GeN (Cmc21, orthorhombic), temperature: 300 / r2SCAN / lattice thermal conductivity in its best direction at 300 K by the Boltzmann equation in r2SCAN: 51.49 W/(m K) / mean lattice thermal conductivity with one isotope of each element at 300 K by the Boltzmann equation in r2SCAN: 45.44 W/(m K) / share of the heat-carrying phonons' scattering that is by four-phonon collisions at 300 K by the Boltzmann equation in r2SCAN: 7.0 % / free path beyond which half of the heat is carried at 300 K by the Boltzmann equation in r2SCAN: 161.5 nm / lattice thermal conductivity along a at 300 K by the Boltzmann equation in r2SCAN: 23.25 W/(m K) / lattice thermal conductivity along b at 300 K by the Boltzmann equation in r2SCAN: 51.31 W/(m K)
B3Ru (P-6m2, hexagonal) / r2SCAN / volume: 8.2 Å³ per atom
Co4LuY (Immm, orthorhombic), (134)-oriented surface / r2SCAN / surface energy: 1.75 J/m²
CrLaO3 (Pnma, orthorhombic) / r²SCAN+U / computed least direct gap: 2.95 eV / computed band gap with spin-orbit coupling: 2.91 eV [experiment: band gap 3.21 eV (powder), optical gap 3.4 eV (orthorhombic, optical measurement)]